Computed values

Within PBEsol, wurtzite BN is found to have a calculated bandgap energy of 4.95 eV. As measured, BN (h-BN, P63/mmc) has a band gap of 6.1 eV.
the (100) body-centered tetragonal ZnO surface (11.0 Å thick) was studied in r2SCAN, where its calculated bandgap energy equals 1.41 eV. Measurements on bulk ZnO (P63mc) find a band gap of 3.2 eV (300 K).
The (110) surface of Ta3MoCo2 (space group Fmm2) (6.4 Å film) was studied in PBE, where its calculated bandgap energy equals 0.00 eV.
Within PBE0@PBE, a sheet of Hf2ZrS6 (space group C2/m, monoclinic) (1L nanosheet) is found to have a calculated bandgap energy of 2.73 eV.
AlScO3 (space group R32) was studied in HSEsol, where its calculated bandgap energy equals 6.31 eV.
the (11-20) Al3NP2 surface (space group P3m1, trigonal) (7.2 Å thick) was studied in HSE06, where its calculated bandgap energy equals 2.33 eV.
Cd2In2AlGaO8 (space group R3m) was studied in PBEsol, where its calculated bandgap energy equals 0.85 eV.
the (0001) corundum-type Ga2O3 surface (9.0 Å thick) was studied in LDA, where its calculated bandgap energy equals 2.89 eV. Experiment gives bulk Ga2O3 (α, corundum, R-3c) a band gap of 5.1 eV.